DFT results

| formula | symmetry | system | method | remark | IP [eV] |
|---|---|---|---|---|---|
| rhombohedral SmFe₃B₄O₁₂ (101̄1) | R32 | outermost layer O, subsurface O and Fe, from the bulk band edges | r2SCAN+U | 4f levels left out | 7.5 |